| compound | space group | case | theory | remark | result |
|---|---|---|---|---|---|
| amorphous In-Ga oxide (In:Ga = 2:1) | - | Ga atom (bonded to 4 O at 1.81 to 1.90 Å), defect-free, quenched sample 6 | r2SCAN meta-GGA | such values missed their lab check; a learned potential made the glass | quadrupole coupling C_Q of ⁷¹Ga 19.4 MHz; field-gradient asymmetry η 0.87 |
| SiH3SiHSiH3 adsorbed on Si-terminated MnP-type RhSi(011) (axes b < a < c) precovered with 10.1 F per nm² | - | in-plane cell area 1.58 nm² | rev-vdW-DF2 | the surface itself rearranges; an adsorbed state may be short-lived; the layer has a lower arrangement that the search missed; may include a further rebuilding of the surface | shortest bond from adsorbate Si to surface Rh 2.35 Å; shortest bond from adsorbate H to surface Rh 1.62 Å; shortest bond from adsorbate Si to surface Si 2.88 Å; longest Si-H bond length within the adsorbate 1.80 Å; longest Si-Si bond length within the adsorbate 2.37 Å |
| otherwise clean (110)-oriented InP surface | - | reaction SH* → S* + H* (decomposition of an adsorbed fragment; the group's H moves to a surface P atom that is three or more bonds from its site, and its S atom bonds to a surface In atom that is two bonds from its site) at two bonded surface atoms (In-SH and P-H), A = 1.47 nm² per surface cell | HSE06-D3(BJ)//r²SCAN+rVV10 | r2SCAN+rVV10 missed its lab check on barriers | activation barrier (from the start of the path) 0.65 eV; reverse barrier (largest rise from a minimum to a saddle) 0.09 eV |
| cyclo[CCH2CH2CCHCH2CHCH]_ads → cyclo[CCCH2CH2CCHCH2CH]_ads + H_ads at the iridium (100) surface | - | - | r²SCAN+rVV10//rev-vdW-DF2 | the same calculation in rev-vdW-DF2 missed its lab check | activation barrier from the adsorbed reactant 0.25 eV |
| monoclinic InGaZnO4 | No. 10 | complex formed by fluorine in an interstitial position and fluorine in an interstitial position (F_i–F_i), no cation disorder, net spin moment 0 μB in charge state 0 and 1 μB in charge state -1, charge state 0 being a metastable configuration | HISS | it has rearranged away from the named sites; one charge is never the lowest (negative U) | mass-weighted displacement ΔQ between the charge states (0/-1) 10.73 amu^½ Å; largest displacement of an atom between the charge states (0/-1) 1.80 Å |
| interstitially incorporated Mo in amorphous La2Si2O7 | - | lowest-energy site per supercell, averaged over supercells | r²SCAN+rVV10 on r²SCAN geometries | not checked against measurements; a learned potential made the glass | transition level above valence band (+5/+4) 1.95 eV; transition level above valence band (+4/+3) 2.80 eV; transition level above valence band (+3/+2) 3.29 eV; transition level above valence band (+2/0) 3.56 eV |
| glassy In2O3 | - | O atom (bonded to 3 In; to 4 In without the defect; 1.44 Å from the defect) at interstitial H (charge -1; as a hydroxyl; nearest metals In at 2.5 Å, In at 2.7 Å, In at 2.8 Å, In at 2.9 Å and In at 2.9 Å) | HSE06 on r²SCAN geometries | such values missed their lab check; a learned potential made the glass; it may ionize in a larger cell; metals trap two of the electrons, and in HSE06 such forms are almost never as stable as charge +1; includes a lasting rearrangement of the glass | quadrupole coupling C_Q of ¹⁷O 3.26 MHz |
| TS3 (aq.) of Si-N bond hydrolysis in cluster SiF3-NHBH2 modelling SiBN by neutral water | - | 3 further explicit waters, in pure water, associative path; at this point: Si-N breaks | ωB97M-V/SMD//B3LYP-D4 | - | Si-N Wiberg bond order (bond to the leaving group) 0.26; intrinsic atomic orbital charge on the central Si 2.05 e; intrinsic atomic orbital charge on the leaving N -0.82 e |
| Ge(001) with an overlayer of GeO2 | - | Ge atom (bonded to 3 O at 1.75 to 1.76 Å and 1 Ge at 2.47 Å; 1.4 Å from the defect's centre; 1.0 Å into the amorphous GeO2 from the interface) at an O vacancy (charge 0; 0.1 Å into the amorphous GeO2 from the interface) in a stack | HSE06 ΔSCF | atoms' shifts narrowly missed their lab check; one small model of the interface | core-level Ge 2p binding-energy shift (relative to the same atom without the defect) -0.71 eV |
| SiH3Cl* → SiH2Cl* + H* over Si-terminated NiSi2(111) in the presence of 1.7 PF3 per nm² | - | in-plane cell area 1.15 nm² | optB88-vdW//rev-vdW-DF2 | the same calculation in rev-vdW-DF2 missed its lab check on clean surfaces' barriers; an adsorbed state may be short-lived | reverse activation barrier from the separately adsorbed products 1.59 eV |
| EtOH adsorbed on bare amorphous HfO2 | - | coverage 0.84 per nm², reacted: split into C2H5O (on Hf) and H (on O), 1 O-H bond opened | RPBE-D3//r²SCAN+rVV10 | not checked against measurements; one small patch, and a learned potential made the glass; other products may be lower | reactive adsorption energy from the gas (negative if exothermic) -1.70 eV |
| beta-Ga2O3 | C2/m | C on O's site next to Mg on Ga's site, charge +2, spin 1/2, on the O site with 3 Ga at a mean 1.91 Å and the Ga site with 6 O at a mean 2.00 Å, about C1 symmetry, nucleus: O with 1 C at 1.40 Å and 2 Ga at 1.95 to 2.05 Å, 1.4 Å from the atom with the most spin | PBEsol on HSE06 geometries | - | isotropic ¹⁷O hyperfine coupling a -22.1 MHz; axial ¹⁷O hyperfine coupling b (A∥ = a + 2b) -16.0 MHz; quadrupole coupling eQVzz/h of ¹⁷O 8.04 MHz; net spin on the atom (in its Voronoi cell) 0.095 electrons |
| gas-phase ligand exchange Ta((CH3)3CN)(N(CH3)2)3 + SiH2Cl2 → TaH((CH3)3CN)(N(CH3)2)2 + SiHCl2N(CH3)2 | - | - | ωB97M-V//ωB97X-D3(BJ) | not checked against measurements | reaction enthalpy at 298 K 10.8 kJ/mol; Gibbs energy of reaction at 100 °C and 1 bar -2.1 kJ/mol; Gibbs energy of reaction at 200 °C and 1 bar -5.5 kJ/mol; Gibbs energy of reaction at 300 °C and 1 bar -9.0 kJ/mol; Gibbs energy of reaction at 400 °C and 1 bar -12.4 kJ/mol |
| dimerized silicon (100)-(2×1) whose dimers each carry one hydrogen atom and one OH group, the latter always on the same side of the row | - | reaction O-H* + Zr(NMe2)4 → O-Zr(NMe2)3* + HNMe2 (first ligand exchange), in-plane supercell area of 1.18 nm² | r²SCAN+rVV10 | this method missed its lab check on barriers; no saddle was found; the barrier from the intact adsorbed state is unknown | activation barrier (from the start of the path) 0.00 eV |
| dissociation of SiF2* into SiF* and F* on the Si-terminated HfSi(210) surface (lattice parameters b < c < a) | - | - | optB88-vdW//rev-vdW-DF2 | the same calculation in rev-vdW-DF2 missed its lab check | activation barrier from the adsorbed reactant 0.26 eV; energy of the transition state relative to the gas-phase reactant -1.61 eV |
| F-terminated α-Al2O3(0001) (10.2 F/nm²) | - | ligand transfer F* + TiCl4 → Cl* + TiFCl3, which hands Cl to a top Al atom (originally bonded to 2 O and 2 F; already with 2 Cl in place of as many F), surface area of 1.37 nm² per cell | r²SCAN+rVV10 | the ligand ends on another atom; the starting surface has a lower form | Cl-Al distance in the product between the atoms that were meant to bond 4.85 Å |